According to RPBE//r2SCAN+rVV10, the ligand transfer F* + PCl3 → Cl* + PFCl2, which hands Cl to a top Si atom (originally bonded to 3 O and 1 F) on α-cristobalite SiO$_2$(101) with an F coverage of 4.9 nm⁻² (1.63 nm² supercell) (remark: not checked against measurements) has an adsorption energy before reaction (negative if bound) of 0.24 eV, a ΔE$_r$ from isolated reactants to desorbed products of 0.29 eV, an energy of reaction from the isolated reactants to the adsorbed products, without desorption of 0.45 eV and a ΔE$_{des}$ of the gaseous product of -0.16 eV.